DFT results

crystal, symmetry, case, method, result
Rh2NiAl3, P4/mmm, -, SevenNet-0 (machine-learned potential), "elastic modulus C44 55.15 GPa; isotropic Poisson ratio (VRH) 0.403; speed of sound (longitudinal, polycrystalline) 5.559 km/s; transverse acoustic velocity vT in polycrystalline form 2.241 km/s; θD from the mean sound velocity 320.5 K"
Y9Al3S2O, P-3m1, -, r²SCAN, E_form -1.10 eV atom⁻¹
Ba2Au4AlGe3, P-4m2, "neutral Al antisite on the Au site (Al_{Au}) (site 3 of 3), 30-site supercell, all Δμ = 0 relative to the elemental phases", PBEsol, E_form 0.70 eV
Pt4In, -, "thin (100)-oriented layer, approx. thickness: 9 Å, orientation: {310} (parent cubic basis), substitution: Ni for outermost Pt", PBEsol, magnetization M 0.11 μB per atom
NiAu2Sb6(11-20) slab, P-31m, 10.2 Å slab, HSE06, calculated bandgap 0.00 eV
Pb3Zn2S2Te3, Cm, -, r²SCAN, volume per atom 31.4 Å3/atom
Ag2CuSnSe4, I-4, -, HSEsol, calculated bandgap 0.00 eV
La5Pb3Se, P63/mcm, "neutral C interstitial, 36-atom cell", HISS, electronic density of states near the Fermi level (within about 0.4 eV) 0.391 states/eV per atom